First-principles data

[ωB97M-V//ωB97X-D3(BJ)] MoO₂Cl₂ + BH₃ → MoH(O)₂Cl + BH₂Cl (gas-phase ligand exchange) (remark: not checked against measurements): ΔH_rxn at 298 K = 21.5 kJ mol⁻¹, reaction Gibbs energy ΔrG at 100 °C and 1 bar = 13.0 kJ mol⁻¹, reaction Gibbs energy ΔrG at 200 °C and 1 bar = 10.7 kJ mol⁻¹, reaction Gibbs energy ΔrG at 300 °C and 1 bar = 8.6 kJ mol⁻¹, reaction Gibbs energy ΔrG at 400 °C and 1 bar = 6.4 kJ mol⁻¹
[RPBE//rev-vdW-DF2] CH₃CH₂CH₃* → CH₃CH₂CH₂* + H* on the Ni/Si-terminated NiSi(010) surface (lattice parameters b < a < c): transition-state energy referenced to the vapour-phase reactant = 1.72 eV